| Formula | Symmetry | Case | Method | Remark | Computed energy gap [eV] |
|---|---|---|---|---|---|
| Ti2ZrMoS8 | P2/m, #10 | -1.5% uniaxial strain along [100] | HSE06 | - | 0.00 |
| YPd5S | P4/mmm, #123 | - | HSEsol | - | 0.00 |
| As3N5 | C2/c, #15 | at 5 GPa | HSE06 | - | 3.79 |
| TlH2N | P2_1/m, #11 | +1% biaxial strain in the (001) plane | B1WC | doubtful: a label or description may not fit the structure that was computed | 1.51 |
| V2Pt2S6TeSe | P1 | - | r2SCAN | - | 0.00 |
| TiNb2Cu | P4mm, #99 | - | LDA | - | 0.00 |
| CoCuSn3 | P6_3mc, #186 | - | vdW-DF-C09 | - | 0.00 |
| BaCaTi2O6 | Pmm2, #25 | - | HLE16 | - | 2.23 |